Computed values

Crystal & System & Method & Remark & Ge 3d5/2 BE (vs. E$_{vac}$ of the adsorbate-free surface, one-point calibration to experiment) [eV] & Ge 3d5/2 chemical shift referenced to the substrate's own Ge 3d5/2 line [eV] & Ge 3d5/2 BE shift from the substrate line (initial-state part only) [eV] & Core-hole screening contribution to the Ge 3d5/2 BE shift relative to the substrate signal [eV] \\
\hline
unpassivated germanium (100) in the p(2×2) tilted-dimer structure & surface Ge atom (bonded to 3 Ge, and to N of the adsorbate; 0.5 Å below the adsorbate-free surface's top heavy atom) beside the adsorbed product of the step ZrCp(NMe2)3 → Zr(C5H5)(NMe2)2* + NMe2*, surface coverage 0.78 nm⁻² & r2SCAN ΔSCF on r2SCAN+rVV10 geometries & its lab check passed, but had no case like this; a 3p hole stands in for the 3d one; the product may have lower forms & 34.14 & 0.34 & 0.19 & 0.15 \\